DFT results

Within r²SCAN+rVV10, the etch step (*Si)3SiBr + HF(g) → (*Si)3SiF + HBr(g) (HF replacing Br) on Br-terminated Si(111) (one Br per surface Si atom) (lateral cell size: 1.15 nm²) is found to have a zero-point correction to the activation barrier (from the adsorbed state) of -0.09 eV, a zero-point correction to the transition-state energy (relative to the separated reactants) of -0.05 eV, a zero-point correction to the adsorption energy before reaction of 0.03 eV and a zero-point correction to the reaction energy (from the separated reactants to the separated products) of -0.05 eV.
The reaction OH* + EtSH → SEt* + H2O (surface group's replacement) on amorphous SiO₂ with 4.1 OH groups per square nanometer (1.45 nm² simulation cell) was studied in r²SCAN+rVV10 (remark: one patch of a glass that a learned potential made), where its zero-point correction to the activation barrier (from the adsorbed state) equals -0.07 eV, its zero-point correction to the transition-state energy (relative to the separated reactants) equals -0.03 eV, its zero-point correction to the adsorption energy before reaction equals 0.04 eV and its zero-point correction to the reaction energy (from the separated reactants to the separated products) equals -0.02 eV.